First-principles data

Task: estimate the r2SCAN meta-GGA result for one impact of a neutral 5 eV Cl atom on Cl-passivated 2×1 Si(100) surface with each dimer atom capped by a single Cl (0° incidence, line of flight 1.91 Å from Si located 1.2 Å under the top and 0.14 Å from Si located 2.5 Å under the top, surface temperature 0 K) (remark: not checked against measurements; one trajectory, not a mean).
Answer: energy of the relaxed slab containing the Cl, plus the ejecta at rest, minus that of the untouched slab and the free projectile -1.34 eV

Q: What does r2SCAN+rVV10 on r2SCAN geometries give for one impact of a neutral 25 eV Ar atom on α-quartz SiO2(0001) with 9.7 geminal silanols per nm², after adding 2.8 HCl per nm² (impinging along the normal, aimed 0.1 Å from the highest Si, with the line 1.83 Å from an H atom 1.2 Å over the top and 1.46 Å from an H atom 0.7 Å over the top, surface at 0 K) (remark: not checked against measurements; a longer run might end differently; one trajectory, not a mean)?
A: The ΔE from the pre-impact slab and free projectile to the relaxed slab and everything that left it, at rest is 3.85 eV.